Crystal & Case & Theory & Remark & Result \\
\hline
low-quartz SiO$_2$ (0001) surface capped with F at 9.7 atoms per nm² & etch step (*O)2SiF2 + CF2(g) → (*O)SiF2-CF2-*O (CF2 inserting into the Si-O back bond), lateral cell size: 1.44 nm² & rev-vdW-DF2//r2SCAN+rVV10 & not checked against measurements & energy change on adsorption of the intact reactant (negative if bound) -0.19 eV; product energy relative to the separated reactants -0.60 eV \\
H-terminated Si(111) with one H per top-layer Si atom & etch step (*Si)3SiH + HCl(g) → (*Si)3SiCl + H2(g) (HCl replacing H), in-plane supercell area: 1.15 nm2 & RPBE//r2SCAN+rVV10 & not checked against measurements & energy of adsorption before the reaction step (negative if bound) 0.05 eV; overall reaction energy, separated reactants to separated products -0.65 eV; final-state energy before desorption, relative to the separated reactants -0.64 eV; desorption energy of the gaseous reaction product -0.01 eV \\